DFT results

Experimentally, Mg3N2 (body-centred cubic, Ia-3) has a density of 2.71 g/cm³. r2SCAN gives anti-La2O3-type magnesium nitride a density of 2.946 g/cm³, a mean distance to the nearest neighbour of 2.118 Å, a lattice constant a of 3.413 Å, a lattice constant c of 5.640 Å and a mean distance from the Mg site to its first shell of neighbours of 2.226 Å. r2SCAN predicts that Mg7Ga [P-6m2] has a density of 2.324 g/cm³, a mean distance to the nearest neighbour of 3.081 Å and a mean distance from the Ga site to its 12 nearest neighbours of 3.111 Å. HSE06+D3 predicts that POCl [P4/nmm, tetragonal] has a density of 3.132 g/cm³, a mean distance to the nearest neighbour of 2.225 Å, a lattice constant a of 3.341 Å, a lattice constant c of 7.829 Å and a mean distance from the P site to its 4 nearest neighbours of 1.970 Å. r2SCAN predicts that Ti2CP [P63/mmc, hexagonal] has a density of 4.567 g/cm³, a mean distance to the nearest neighbour of 2.261 Å, a lattice constant a of 3.198 Å, a lattice constant c of 11.39 Å and a mean distance from the Ti site to its 3 nearest neighbours of 2.181 Å. r2SCAN gives TiAg2In [F-43m] a density of 8.700 g/cm³, a mean distance to the nearest neighbour of 2.863 Å, a lattice constant a of 6.611 Å and a mean distance from the Ti site to its 8 nearest neighbours of 2.863 Å. r2SCAN predicts that Mg2TiCd [P4/mmm, tetragonal] (remark: not the ground state) has a density of 4.318 g/cm³, a mean distance to the nearest neighbour of 3.047 Å, a lattice constant a of 4.325 Å, a lattice constant c of 4.295 Å and a mean distance from the Cd site to its 12 nearest neighbours of 3.051 Å. r2SCAN predicts that ordered Hf0.5Ti0.5Zn2 [Pmmm, orthorhombic] has a density of 8.572 g/cm³, a mean distance to the nearest neighbour of 2.573 Å, a lattice constant a of 3.016 Å, a lattice constant b of 4.252 Å, a lattice constant c of 7.369 Å and a mean distance from the Hf site to its 14 nearest neighbours of 2.918 Å. r2SCAN predicts that NbWVC3 [Cm, monoclinic] has a density of 9.615 g/cm³, a mean distance to the nearest neighbour of 2.136 Å, a lattice constant a of 7.501 Å, a lattice constant b of 2.938 Å, a lattice constant c of 5.855 Å and a β of the conventional cell of 103.2 °. r2SCAN gives SrCdSn2P4 [I-4, tetragonal] a density of 4.154 g/cm³, a mean distance to the nearest neighbour of 2.579 Å, a lattice constant a of 6.462 Å, a lattice constant c of 10.75 Å and a mean distance from the Sr site to its 4 nearest neighbours of 2.933 Å. r2SCAN gives NbMo5PtCu [Pmm2, orthorhombic] a density of 11.25 g/cm³, a mean distance to the nearest neighbour of 2.524 Å, a lattice constant a of 4.968 Å, a lattice constant b of 4.969 Å, a lattice constant c of 4.972 Å and a mean distance from the Cu site to its 12 nearest neighbours of 2.769 Å. r2SCAN gives Ca2ZnSSe2 [Cmc21, orthorhombic] a density of 3.360 g/cm³, a mean distance to the nearest neighbour of 2.504 Å, a lattice constant a of 14.03 Å, a lattice constant b of 7.889 Å, a lattice constant c of 5.993 Å and a mean distance from the Ca site to its 4 nearest neighbours of 2.864 Å. r²SCAN+D3(BJ) gives VW3Se7Te [P3m1, trigonal] a density of 8.448 g/cm³, a mean distance to the nearest neighbour of 2.536 Å, a lattice constant a of 3.334 Å, a lattice constant c of 26.20 Å and a mean distance from the V site to its 6 nearest neighbours of 2.488 Å.